At the HSE06 (partly with r²SCAN force constants) + T-matrix and Boltzmann transport level, substitutional Co on the Ga site (Co_Ga) in monoclinic gallium(III) oxide (oct. Ga site, uncharged, defect conc. 1E20/cm³, direction-averaged) (remark: the same calculation in r2SCAN missed its lab check) shows a lattice thermal conductivity at 300 K with defect scattering from the mass difference only of 16.2 W/mK and a lattice thermal conductivity at 300 K with defect scattering from force-constant changes only of 15.7 W/mK.
According to HSE06 (partly with r²SCAN force constants) + T-matrix and Boltzmann transport, substitutional H on the C site (H_C) in 4H-silicon carbide (space group P63mc, No. 186) (4H structure, H off-center at the quasicubic C site, 1×10²⁰ defects per cm³ in the +1 charge state, ignoring scattering by free carriers, averaged over crystal directions) (remark: the same calculation in r2SCAN missed its lab check on dopants that give free carriers; the defect's scattering is probably a little low; from a small supercell, whose images affect the defect strongly; rough, as an atom is too loosely held to be harmonic) has a lattice thermal conductivity at 300 K with defect scattering from force-constant changes only of 117 W/mK.
According to HSE06 (partly with r²SCAN force constants) + T-matrix and Boltzmann transport, substitutional Sr on the Al site (Sr_Al) in wurtzite aluminum nitride (space group P63mc, No. 186) (q = -1, w/o free-carrier scattering, directional avg.) (remark: the same calculation in r2SCAN missed its lab check on dopants that give free carriers; the defect's scattering is probably a little low) has a lattice thermal conductivity at 300 K for a defect concentration of 1 × 10¹⁷ cm⁻³ of 337 W/mK, a phonon thermal conductivity at 300 K and a defect density of 1 × 10¹⁸ cm⁻³ of 318 W/mK, a phonon contribution to the thermal conductivity at 300 K with 1 × 10¹⁹ defects per cm³ of 247 W/mK, a κ_latt(300 K) at a defect concentration of 1×10²⁰ cm⁻³ of 115 W/mK and a κL at 300 K with 1 × 10²¹ defects/cm³ of 33.0 W/mK.
According to HSE06 (partly with r²SCAN force constants) + T-matrix and Boltzmann transport, substitutional Rh on the Al site (Rh_Al) in alpha-aluminum oxide (isotropic average, with 1e20 neutral defects per cm³) (remark: the same calculation in r2SCAN missed its lab check) has a lattice thermal conductivity at 300 K with defect scattering from the mass difference only of 29.7 W/mK and a lattice thermal conductivity at 300 K with defect scattering from force-constant changes only of 35.2 W/mK.
According to PBEsol (partly with r²SCAN force constants) + T-matrix and Boltzmann transport, a H substitutional (H_C) in carbon (space group Fd-3m, No. 227) (charge state 0, 1 unpaired spin, H displaced from the lattice site, defect density 1e20 cm⁻³) (remark: the same calculation in r2SCAN missed its lab check; leaves out scattering by the defect's spin or reorientation; from a small supercell, whose images affect the defect strongly) has a LTC at 300 K with a 20 nm boundary MFP of 61.4 W/mK, a LTC at 300 K with a 100 nm boundary MFP of 151 W/mK and a LTC at 300 K with a 1000 nm boundary MFP of 272 W/mK.